- NbTaSe [Imma, orthorhombic]: r2SCAN+D3(BJ) D_calc 10.45 g/cc, mean nearest-neighbor separation 2.713 Å, unit cell dimension a 4.771 Å, cell parameter along the b axis 4.773 Å, length of lattice vector c 19.70 Å
- Sr₄Se₃ [R3̄m, rhombohedral]: r2SCAN+D3(BJ) D_calc 4.064 g/cc, mean nearest-neighbor separation 3.112 Å, unit cell dimension a 4.383 Å, length of lattice vector c 43.27 Å, average distance from the Sr site to its first coordination shell 3.115 Å
- CsH3Zn2S2O10 [C2/m]: PBEsol D_calc 3.570 g/cc, mean nearest-neighbor separation 1.498 Å, unit cell dimension a 8.754 Å, cell parameter along the b axis 6.254 Å, length of lattice vector c 8.719 Å, interaxial angle β in the conventional cell 106.9 deg
- Ta₆VZr₃Si₈ [P1, triclinic]: PBEsol D_calc 9.466 g/cc, mean nearest-neighbor separation 2.532 Å, unit cell dimension a 6.615 Å, cell parameter along the b axis 6.776 Å, length of lattice vector c 6.781 Å, average nearest-neighbor distance at the 7-coordinate V site 2.745 Å
- ScAuSe2 [R-3m]: r2SCAN D_calc 7.601 g/cc, mean nearest-neighbor separation 2.771 Å, unit cell dimension a 3.985 Å, length of lattice vector c 19.05 Å, average nearest-neighbor distance at the 6-coordinate Se site 2.796 Å
- IrGe [P6₃mc, hexagonal]: r2SCAN D_calc 10.63 g/cc, mean nearest-neighbor separation 2.375 Å, unit cell dimension a 3.875 Å, length of lattice vector c 6.364 Å, min. NN distance for Ir 2.375 Å
- RbFr₃BrCl₃ [Amm2, orthorhombic]: HSE06 D_calc 4.301 g/cc, mean nearest-neighbor separation 3.500 Å, unit cell dimension a 5.028 Å, cell parameter along the b axis 14.32 Å, length of lattice vector c 10.09 Å, average nearest-neighbor distance at the 6-coordinate Rb site 3.478 Å
- GaAgZr [P6̄2m, hexagonal]: r2SCAN D_calc 8.045 g/cc, mean nearest-neighbor separation 2.706 Å, unit cell dimension a 6.793 Å, length of lattice vector c 4.165 Å, average nearest-neighbor distance at the 12-coordinate Ga site 2.965 Å
- Co₃Ni [P4/nmm, tetragonal]: PBEsol D_calc 9.429 g/cc, mean nearest-neighbor separation 2.444 Å, unit cell dimension a 2.447 Å, length of lattice vector c 13.85 Å, average distance from the Co site to its first coordination shell 2.473 Å
- FeMnLa₂O₆ [R3̄, rhombohedral]: r2SCAN D_calc 6.842 g/cc, mean nearest-neighbor separation 2.035 Å, unit cell dimension a 5.574 Å, length of lattice vector c 13.12 Å, average nearest-neighbor distance at the 6-coordinate Mn site 1.921 Å
- Ni₃Pd₂CoGeSi₅ [Pmm2, orthorhombic]: r2SCAN D_calc 7.298 g/cc, mean nearest-neighbor separation 2.320 Å, unit cell dimension a 3.175 Å, cell parameter along the b axis 3.248 Å, length of lattice vector c 14.58 Å, average nearest-neighbor distance at the 12-coordinate Pd site 2.713 Å
- Rb₂GeClBr₅ [I4mm, tetragonal]: HSE06 D_calc 3.763 g/cc, mean nearest-neighbor separation 2.724 Å, unit cell dimension a 7.526 Å, length of lattice vector c 10.57 Å, average nearest-neighbor distance at the 12-coordinate Rb site 3.761 Å